Computed values

a rearranged form of bare β-Si3N4(0001), after replacing 4.0 N per nm² by 3 Cl each, 1.50 nm² cell by r2SCAN+rVV10 (remark: a rebuilt layer, which a real surface needn't reach) → valence-band maximum (VBM) of the upper half-slab on the absolute vacuum scale -7.39 eV, lowest empty level of the top half of the slab, measured from vacuum -3.45 eV
the aqueous reaction SiF(NH2)2(NHSiH3) + H3PO4 → SiH3(NH2) + SiF(NH2)2(OP(O)(OH)2), undissociated molecules at 1 mol/L in pure water, no explicit solvent by LC-ωPBE-D3(BJ)/SMD//B3LYP-D4 (remark: checked against only a few measurements) → Gibbs free energy of reaction at 25 °C -41.7 kJ/mol
freestanding (112)-oriented tetragonal ZrO2 (P42/nmc) thin film with a thickness of 8 cation layers, Miller indices referred to a 3.6 × 3.6 × 5.2 Å cell, 1 HF adsorbed per 37 Å² surface cell on each side by r2SCAN+rVV10 (remark: the same calculation in HSE06 missed its lab check; it may have no barrier to the lower form; sensitive to the arrangement of H; only metastable; the k-mesh can miss a band edge) → E_vac − E_VBM(bulk) averaged over both surfaces 8.65 eV
gas-phase reaction HfCl3(NHEt) → HfCl3 + NHEt by ωB97M(2)//PBE0-D3(BJ) (remark: not checked against measurements) → BDE_298 429.6 kJ/mol
a-SiO2 functionalized with OH at 4.1 groups/nm², O atom (in C4H11O3Si; bonded to C and Si; accepting an H bond from O) of the adsorbed product of the step O-Si(OEt)3* + H2O → O-Si(OH)(OEt)2* + EtOH (earlier: Si(OEt)4 binds at O-H and loses OEt as EtOH), adsorption density 0.69 nm⁻² by r2SCAN+rVV10 (remark: one small patch, and a learned potential made the glass; the surface is metastable, as it has a lower form; the product may have lower forms) → oxygen–carbon bond length 1.45 angstrom, oxygen–silicon bond length 1.64 angstrom, hydrogen-bond distance to the H of the donor O–H group 1.68 angstrom, vertical distance above the highest heavy atom of the adsorbate-free surface 0.2 angstrom
single gas-phase pair of neutral Fe and Xe atoms, unrestricted formalism, lowest electronic state obtained by scalar-relativistic r2SCAN → number of spin-up minus spin-down electrons with the atoms 1.3 Å apart 2, number of spin-up minus spin-down electrons with the atoms 1.4 Å apart 2, number of spin-up minus spin-down electrons with the atoms 1.5 Å apart 2, number of spin-up minus spin-down electrons with the atoms 1.6 Å apart 2, number of spin-up minus spin-down electrons with the atoms 1.8 Å apart 2, number of spin-up minus spin-down electrons with the atoms 2 Å apart 4
gaseous Co(acac), name: (acetylacetonato)cobalt by ωB97X-D3(BJ) → central atom–ligand distance d(Co–O) 1.913 angstrom, O–Co–O interatomic angle 108 degrees
reaction 7/4 TiI4(g) + 1/2 Si2Cl6(g) + 7/2 H2(g) → TiSi(s) + 3/4 TiCl4(g) + 7 HI(g) by rev-vdW-DF2 (remark: this method missed its lab check, putting depositions too far uphill) → electronic energy change of the reaction, ΔE 4.87 eV, Gibbs reaction energy at 200 °C, all gases at 1 bar each 3.25 eV, Gibbs reaction energy at 300 °C, all gases at 1 bar each 2.96 eV, Gibbs reaction energy at 400 °C, all gases at 1 bar each 2.68 eV
HfZrO4 (space group Pc), Cu on Hf's site, polar orthorhombic phase, Hf and Zr in alternate (001) planes, charge -2, spin 1/2, about C1 symmetry, nucleus: O with 1 Cu at 1.99 Å, 1 Hf at 2.08 Å and 1 Zr at 2.09 Å, 1.99 Å from the atom with the most spin, mean of 2 alike by r2SCAN on HSE06 geometries → spin-up minus spin-down electron count in the atom's Voronoi cell 0.080 electrons
gas-phase ion-pair formation e⁻ + Sn(OH)(dmamp) → Sn(dmamp)⁺ + OH⁻ + e⁻, dmamp: 1-dimethylamino-2-methyl-2-propoxo by PBE0-D3(BJ)//ωB97X-D3(BJ) (remark: not checked against measurements) → thermodynamic threshold (T = 0 K) 7.77 eV
an O vacancy with added S near the interface of amorphous Al2O3 on amorphous InGaZn4O7, 0.2 Å into the amorphous Al2O3 from interface 1 by HSE06 (remark: one site in one model; a metastable level; the glass itself may hold the carrier; includes a wider rearrangement of the stack; this method missed its lab check) → trap energy E_T − E_V for the +4/+3 transition, with respect to the a-InGaZn4O7 valence band 2.20 eV
tetragonal tin monophosphide by PBEsol + Boltzmann transport with electron-phonon scattering (remark: the same calculation in r2SCAN missed its lab check) → electrical resistivity due to phonon scattering at 295 K, current along a 5.50 μΩ cm, phonon-limited electrical resistivity along c at 295 K 28.0 μΩ cm, phonon-limited resistivity 3/Tr(σ) at 295 K 7.52 μΩ cm, λ_mfp at 295 K, from ρλ/ρ_e-ph 15.8 nm
adsorbed BO on Si-terminated C54-TiSi2(111) by r2SCAN+rVV10//rev-vdW-DF2 (remark: the same calculation in rev-vdW-DF2 missed its lab check) → formation energy taking BH3(g), H2O(g) and H2(g) as reference states -1.34 eV
bixbyite indium oxide, migration of the Ar interstitial, path: the lowest for long-range travel, charge 0 by HSE06 (remark: not checked against measurements) → migration barrier 2.70 eV, migration volume (positive if pressure raises the barrier) 1.5 Å³, strain derivative of the migration barrier for biaxial strain in the (001) plane (tensile positive), minimum over orientations -130 meV/%, strain derivative of the migration barrier for biaxial strain in the (001) plane (tensile positive), maximum over orientations 81 meV/%, lowest (signed) strain coefficient of the migration energy among orientations, under uniaxial tension along [110] -66 meV/%, largest (most positive) strain coefficient of the migration energy among orientations, under uniaxial tension along [110] 120 meV/%
dissociation of gaseous PFBr⁺ into PBr and F⁺ by ωB97M-V//ωB97X-D3(BJ) (remark: not checked against measurements) → energy change on dissociation at 0 K 13.79 eV
SiOC(CF3)(CHC(CF3)(O)) adsorbed on Ir(111) by optB88-vdW//rev-vdW-DF2 (remark: the same calculation in rev-vdW-DF2 missed its lab check; some starts fell apart, so it may be short-lived) → formation energy w.r.t. H2O(g), CH4(g), SiH4(g), HF(g) and H2(g) 6.45 eV
Cl at the coincidence interface of Mo(001) with TiN(001), one solute atom per 0.79 nm², matched at 8:9 surface cells, rotated by 45°, TiN strained by -0.7% and -0.7% by PBEsol (remark: the same calculation in r2SCAN missed its lab check; an idealized interface, with no sites tried inside the TiN) → Rice-Wang change in work of separation per solute atom, solute on the TiN fracture surface (negative if embrittling) -2.27 eV
interstitial H in the Ru(0001) subsurface, least tightly bound of 6 adsorbed H per cell (10.5 per nm²), incorporated at its most favorable site up to 2.15 Å into the slab, with the others kept on the surface by rev-vdW-DF2 (remark: this method missed its lab check on pure metals; reference state: metastable, as a structure with another adatom moved lies lower) → energy with respect to surface-adsorbed H 0.88 eV
pristine molybdenum (110) substrate, surface Mo atom (bonded to 10 Mo, and to C and Al of the adsorbate; 0.2 Å above the adsorbate-free surface's top heavy atom) beside the adsorbed product of the step AlMe3 → AlMe2* + Me*, adsorption density 0.89 nm⁻² by r2SCAN+rVV10 (remark: the product may have lower forms) → shortest Mo-Mo bond distance 2.73 angstrom, largest bond length d(Mo–Mo) 3.22 angstrom, interatomic distance of the Mo-C bond (substrate to adsorbate) 2.40 angstrom, interatomic distance of the Mo-Al bond (substrate to adsorbate) 2.77 angstrom
one excess Cu atom in hydrogenated a-Si with 10% H, defect charge -1, E_F at mid-gap, mean over cells (lowest-energy site in each) by HSE06 on r2SCAN geometries (remark: not checked against measurements; a learned potential made the glass; the glass settled further in some cells) → dissolution energy with respect to a free Cu atom -2.72 eV
solid Fe(C5Me5)2, molecular crystal, space group Cmce, 2 formula units per primitive cell by rev-vdW-DF2 → density 1.282 g/cm^3, smallest lattice constant 9.892 angstrom, intermediate lattice parameter 11.367 angstrom, lattice constant along the longest cell axis 15.032 angstrom, lowest zone-centre optical phonon wavenumber 5 cm⁻¹
amorphous InGaZnO4 (cooled at 270 K/ps), Zn atom (neighbours O at 1.91, 1.93 and 2.09 Å; H at 1.72 Å; nearest metal In at 3.16 Å; 1.72 Å from the defect) at an O vacancy holding one H (charge +1; as H on metal; the missing O was bonded to 2 In and 1 Zn; nearest metals Zn at 1.9 Å, In at 2.1 Å, In at 2.3 Å, Ga at 3.2 Å and Ga at 3.3 Å) by LAK on r2SCAN geometries (remark: such values missed their lab check; a learned potential made the glass) → C_Q(⁶⁷Zn) 17.7 MHz, quadrupolar asymmetry 0.59
Cu(100) with 1.0×10¹⁴ F/cm² on its terrace, etch step *Cu + *F → CuF(g) (the Cu is an adatom, and takes F from the terrace), 1.01 nm² surface cell by r2SCAN+rVV10 → change in zero-point energy from initial state to transition state -0.02 eV, ZPVE correction to the reaction energy to the isolated products -0.03 eV
bare buckled-dimer Si(100), p(2×2) cell, following bromine adsorption to 6.8 × 10¹⁴ cm⁻², 1.18 nm² surface cell by r2SCAN+rVV10 (remark: from a provisional projection) → mean Br-Si ICOHP for added Br bonded to 1 Si -6.51 eV, mean bromine–silicon bond order (ICOBI) for added bromine bound to 1 Si 0.95
a-InGaO (In:Ga = 3:1), O atom (bonded to 4 In; to 3 In without the defect; 2.60 Å from the defect) at interstitial H (charge -1; as H on metal; nearest metals In at 1.8 Å, In at 2.0 Å, Ga at 2.8 Å, In at 3.0 Å and Ga at 3.7 Å) by r2SCAN (remark: not checked against measurements; a learned potential made the glass; usually not the lowest form at this charge; without the cell's charged background, about 0.2 eV higher per unit of positive charge; with the core hole its sign may differ) → ΔE_B(O 1s, initial state) with respect to the pristine-film O average 0.04 eV, O 1s binding energy shift in the initial-state approximation, relative to the same atom without the defect -0.11 eV
gaseous InHCl2, name: dichlorohydridoindium by B2GP-PLYP-D3(BJ)//ωB97X-D3(BJ) (remark: not checked against measurements) → vertical ionization energy 11.36 eV, adiabatic ionization potential 10.50 eV, VEA 0.40 eV, adiabatic electron affinity 1.70 eV, vertical electron detachment energy of the anion 2.75 eV
the gas-phase reaction Bi(NMe2) → Bi + NMe2 by a collision-limit estimate on ωB97M-V//PBE0-D3(BJ) (remark: not checked against measurements; a ground state's spin is unsure) → log10 of an upper bound on the high-pressure rate constant in s⁻¹ at 200 °C 0.2, log10 of an upper bound on the high-pressure rate constant in s⁻¹ at 300 °C 2.9, log10 of an upper bound on the high-pressure rate constant in s⁻¹ at 400 °C 4.8
titanium carbide (space group Fm-3m), Ru substituting for Ti by r2SCAN (remark: not checked against measurements) → solution energy of Ru relative to bulk Ru and bulk Ti 3.37 eV
splitting of a free SeOBr2 molecule into neutral SeBr2 and O fragments by ωB97M-V//ωB97X-D3(BJ) (remark: not checked against measurements) → bond dissociation energy D_0 3.38 eV
antipolar Pbca phase of Hf0.5Zr0.5O2 with Yb substituted on 18.8% of the cation sites and 4.69% of the O sites vacant for charge compensation, zero pressure, one Hf13Zr13Yb6O61 SQS by PBEsol (remark: not checked against measurements; the polar phase is strongly distorted; a more distorted form of the stress-free antipolar phase is lower) → energy relative to the polar o-phase (Pca2_1) -3.4 meV per formula unit
monoclinic hafnium oxide (space group P21/c), Si substituting for Hf, charge 0, atom: O with 3 Hf at 2.06 to 2.16 Å, 2.8 Å from the defect by r2SCAN → net Bader charge on O in the ground state -1.31 e, Bader charge difference Δq of O (defective minus pristine crystal) 0.04 e
gas-phase dissociative electron attachment e⁻ + AlMe2(NH3) → AlMe2⁻ + NH3 by r2SCAN-D4//ωB97X-D3(BJ) (remark: not checked against measurements) → thermodynamic threshold (T = 0 K) 0.16 eV